With Boltzmann equation in PET-MAD, on a structure that the potential relaxed and DFT didn't, we obtain for tetragonal copper gallium selenide (P-4m2) (temperature: 300) a share of the lattice thermal conductivity that is tunnelling between modes at 300 K by the Boltzmann equation in a learned potential of 1.05 %, a share of the heat-carrying phonons' scattering that is by four-phonon collisions at 300 K by the Boltzmann equation in a learned potential of 14.8 %, a free path beyond which half of the heat is carried at 300 K by the Boltzmann equation in a learned potential of 140.8 nm, a lattice thermal conductivity along a at 300 K by the Boltzmann equation in a learned potential of 7.61 W/(m K), a lattice thermal conductivity along b at 300 K by the Boltzmann equation in a learned potential of 7.61 W/(m K) and a lattice thermal conductivity along c at 300 K by the Boltzmann equation in a learned potential of 6.56 W/(m K).
Calculations on hexagonal Pd₃NaGe₂ (P6/mmm) with r2SCAN meta-GGA yield a magnetic moment of 0.00 μB per atom.
With r2SCAN meta-GGA, we obtain for tetragonal RhCoZnO₄ (P4₁22) a density of 6.79 g/cm³, an energy above competing phases of 4 meV/atom and a cohesive energy of 4.60 eV/atom.
Calculations on tetragonal MoV₅Si₂ (P-4m2) with r2SCAN meta-GGA yield a density of 6.46 g/cm³, an energy above competing phases of 2 meV/atom, a cohesive energy of 5.30 eV/atom and a states at Fermi level of 1.11 per eV per atom.
With r2SCAN meta-GGA, we obtain for KVCl6 (C2/c) a bulk modulus of 13 GPa.
With r2SCAN meta-GGA, we obtain for a tetragonal thallium gallium ditelluride(321) slab (I4/mcm) a surface energy of 0.22 J/m².
With full matrix elements in PBEsol, on HSE06's bands, we obtain for trigonal boron monoselenide (P-3m1) (carriers: electrons) an electron mobility from full matrix elements of 470 cm²/(V s).
Calculations on a monoclinic Sn₉TiO₂₀(11-1) slab (C2/m) with r2SCAN meta-GGA yield a surface energy of 1.40 J/m².
With r2SCAN meta-GGA, we obtain for tetragonal Cu₈Nd₇O₁₆ (I4/mmm) a width of the clear window above the lowest plasmon of 0.00 eV, a width of the hyperbolic range of photon energy of 0.61 eV, a chroma C* of 6, a lightness L* of 42, a redness a* of -3 and a yellowness b* of -6.
With HSE06 hybrid DFT, we obtain for SnSi7N10 (P21/m) a theoretical band gap of 2.00 eV.
With r²SCAN+rVV10, we obtain for rhombohedral Tl₄Ge₈S₃ (R-3m) a volume of 25.8 Å³ per atom.
Calculations on monoclinic trimagnesium diantimonide (P2/m) with HSE06 hybrid DFT yield a theoretical least direct gap of 1.09 eV.
With r²SCAN with independent particles and G0W0's gap, at long wavelengths, we obtain for trigonal Mg₅Ca₃LiP₅S (P3m1) a long-wave birefringence by independent particles of 0.024.
Calculations on orthorhombic WTaGe (Ima2) with r2SCAN meta-GGA yield a density of 15.15 g/cm³, an energy above competing phases of 230 meV/atom, a cohesive energy of 6.59 eV/atom and a states at Fermi level of 0.64 per eV per atom.
With r²SCAN+rVV10 with the gap of HSE06, with independent particles, we obtain for Ga3Mo4Se10S (P321) a highest principal refractive index at 1550 nm of 3.43.
With r²SCAN's bands fitted to HSE06's (without spin-orbit coupling), we obtain for triclinic Re₅TaTe₈ (P1) (temperature: 600, bands: hse06, doping: 19) a band gap of the bands used, in HSE06, negative for an overlap of 1.00 eV.